DFT results

ordered Hf0.75Ti0.25S2 (R-3m)
functional: TASK
mean electron mass: 0.67 m_e

InCrO3 (R-3)
functional: r2SCAN+rVV10
mean electron mass: 0.35 m_e

CaGa2SiN4 (I-42m)
functional: r2SCAN+rVV10
mean electron mass: 0.24 m_e

ordered Cs0.2Rb0.8I (Immm)
functional: GGA-PBEsol
mean electron mass: 0.33 m_e

FrLiPo (P4/nmm)
functional: r2SCAN+SOC
mean electron mass: 0.14 m_e

RbNaCuAs (P21/m)
functional: HSE06
mean electron mass: 0.25 m_e

MgAl2SeS3 (Cm)
functional: r²SCAN
mean electron mass: 0.40 m_e

ordered Hg0.25Zn0.75Te (Cm)
functional: PBEsol+D3(BJ)
mean electron mass: 0.05 m_e